Simulation summary

stepped Ir(100) surface with a single Ta adatom at a close-packed step
functional: r2SCAN+rVV10
d_NN(Ir) at the step foot: 2.50 Å
Bader net atomic charge at the bottom of the step: 1.44 e
Hirshfeld local magnetic moment magnitude at the bottom of the step: 0.00 μB